DFT results

WNb2 [P-3m1], neutral W-on-Nb antisite, under +1% of biaxial strain in the (0001) plane ({111} on the underlying cubic axes), 27-atom cell
functional: PBE
mean density of states in a window of roughly ±0.4 eV centred on EF: 0.874 states/eV per atom

cubic MgCu4Sn intermetallic [No. 216], neutral missing Cu atom, supercell size: 24 atoms
functional: LDA
mean density of states in a window of roughly ±0.4 eV centred on EF: 0.293 states/eV per atom

trigonal titanium molybdenum nitride (TiMoN2) [No. 164]
functional: PBE
mean density of states in a window of roughly ±0.4 eV centred on EF: 0.364 states/eV per atom

monoclinic C2Hf5N3 [No. 12], W atom occupying a Hf lattice site (site 3 of 3), x_W = 6.67%
functional: PBEsol
mean density of states in a window of roughly ±0.4 eV centred on EF: 0.242 states/eV per atom

lutetium lanthanum telluride (LuLaTe6), neutral missing La atom in a sheet, supercell size: 32 atoms
functional: PBE
remark: doubtful
mean density of states in a window of roughly ±0.4 eV centred on EF: 0.445 states/eV per atom

rhombohedral Au2In3Sn intermetallic [No. 166], Cd atom occupying an Au lattice site (next to 5 In and 3 Sn), x_Cd = 8.33%
functional: LDA
mean density of states in a window of roughly ±0.4 eV centred on EF: 0.334 states/eV per atom

orthorhombic Ta2W3Mo2 intermetallic [No. 42]
functional: LDA
mean density of states in a window of roughly ±0.4 eV centred on EF: 0.522 states/eV per atom

monoclinic ordered Hf0.5Zr0.5N [No. 6], C atom occupying a N lattice site (site 1 of 6), sublattice concentration 1/12
functional: r²SCAN
mean density of states in a window of roughly ±0.4 eV centred on EF: 0.292 states/eV per atom

orthorhombic molybdenum rhenium tin sulfide (MoReSn2S8) [No. 25], Sb atom occupying a Sn lattice site (site 2 of 2), sublattice concentration 1/4
functional: LDA
mean density of states in a window of roughly ±0.4 eV centred on EF: 0.360 states/eV per atom

tetragonal RhCuAl6 intermetallic [No. 123], Sn atom occupying an Al lattice site (next to 9 Al and 4 Rh), sublattice concentration 1/24
functional: r²SCAN
remark: doubtful
mean density of states in a window of roughly ±0.4 eV centred on EF: 0.391 states/eV per atom

cubic ordered Sn0.375Si0.125Ge0.5 [No. 215]
functional: PW91
mean density of states in a window of roughly ±0.4 eV centred on EF: 0.069 states/eV per atom
mixing energy relative to SiGe and SnGe in the F-43m structure: 30.44 meV atom⁻¹

tetragonal lanthanum hydride (La2H5) [No. 141]
functional: LDA
mean density of states in a window of roughly ±0.4 eV centred on EF: 0.181 states/eV per atom

trigonal ordered Sn0.5Ge0.5Se2 [No. 164]
functional: LDA
mean density of states in a window of roughly ±0.4 eV centred on EF: 0.268 states/eV per atom

cubic RhAl3 intermetallic [No. 221], neutral missing Al atom, supercell size: 32 atoms
functional: PBE
mean density of states in a window of roughly ±0.4 eV centred on EF: 0.296 states/eV per atom

modified-fluorite ruthenium(IV) oxide
functional: r²SCAN
mean density of states in a window of roughly ±0.4 eV centred on EF: 0.465 states/eV per atom

ZrSnSe4 [P2/m], Ga substituting for Sn, under -3% of biaxial strain in the (100) plane ({0001} on the underlying hexagonal axes), 1 in 4
functional: optB88-vdW
remark: doubtful
mean density of states in a window of roughly ±0.4 eV centred on EF: 0.286 states/eV per atom